ordered Sn0.5Ge2Si0.5N4 (space group C2/m), (010) biaxial strain, ε = -1.2%
functional: HSE06@PBE
calculated E_g (direct): 2.674 eV

SnCdO3 (space group R32)
functional: PBE+D3(BJ)
G_H: 47.95 GPa
E_Hill: 129.1 GPa
C11: 230.1 GPa
C12: 139.3 GPa
C13: 90.01 GPa

SnSi2O6 (space group C2), +1% strain applied along the [001] axis
functional: rev-vdW-DF2
conduction-band effective mass: 0.55 mₑ

HgPbSe2, ultrathin sheet, biaxial in-plane strain ε = +0.75%
functional: HSE03
remark: doubtful
VBM depth below vacuum: 6.4 eV

ordered In0.25Ga0.75P0.25Sb0.75 (space group R3m)
functional: PET-OMAD-S (machine-learned potential)
frequency of the lowest Γ-point optical mode (negative values denote imaginary frequencies): 45.59 cm-1

SnGe3Te4 (space group C2/m), -0.8% uniaxial strain along [001]
functional: DFT-PBEsol
atomic volume: 27 Å^3/atom

In2Ge2O7 (space group Fd-3m), (001) biaxial strain, ε_∥ = +2%, ε_⊥ = 0
functional: DFT (LDA)
remark: doubtful
reciprocal of the direction-averaged inverse hole effective mass: 1.724 mₑ

Sc2InAlN4 (space group P2/m), +2.25% uniaxial strain along [001]
functional: DFT-PBE
calculated E_g (direct): 1.445 eV